Within AMSET in r2SCAN with spin-orbit coupling, LaTiSbO6 in P312 (temperature: 300, carriers: electrons, doping: 19) is found to have a mobility of electrons at 300 K by AMSET of 12 cm²/(V s) and a Seebeck coefficient with 10¹⁹ electrons per cm³ at 300 K by AMSET of -268 μV/K.